Calculated properties

At the r2SCAN level, monoclinic SnAg2Te2S [Cc, monoclinic] shows an atomic volume of 30.2 Å³/atom. According to r2SCAN+rVV10, rhombohedral GaBa [R-3m, rhombohedral] has an atomic volume of 38.6 Å³/atom. According to r2SCAN, tetragonal Al4ZnNi [I4_1/amd, tetragonal] has an atomic volume of 16.0 Å³/atom. At the HSE06 level, BaCdSiSe4 [Ama2] shows an atomic volume of 30.1 Å³/atom. According to r2SCAN+rVV10, orthorhombic CdSrK2Sb2 [Pmc2_1, orthorhombic] has an atomic volume of 33.1 Å³/atom. At the HSE06 level, monoclinic Al2La4O9 [P2_1/c, monoclinic] shows an atomic volume of 15.7 Å³/atom. At the r2SCAN level, monoclinic SnZnNa2S4 [Pc, monoclinic] shows an atomic volume of 25.1 Å³/atom. According to r2SCAN, tetragonal AlMn2Si [I4/mmm, tetragonal] has an atomic volume of 12.9 Å³/atom. At the r2SCAN level, hexagonal ZnNi4Ce [P-6m2, hexagonal] shows an atomic volume of 14.0 Å³/atom. At the r2SCAN+rVV10 level, triclinic AsTeSe2 [P1, triclinic] shows an atomic volume of 31.9 Å³/atom. According to r2SCANh, triclinic In16BeSr15O40 [P1, triclinic] has an atomic volume of 15.3 Å³/atom. According to r2SCAN+rVV10, monoclinic OsCd3Hg8Te8S4 [Cm, monoclinic] has an atomic volume of 30.4 Å³/atom.